When the H-As pair (Hᵢ–As_N) in hexagonal GaN (charge +1, Cs symmetry, atom: the defect's H, with 1 N and 1 Ga as neighbours) is calculated with r2SCAN meta-GGA, the valence angle ∠(N–H–Ga) is 121 degrees.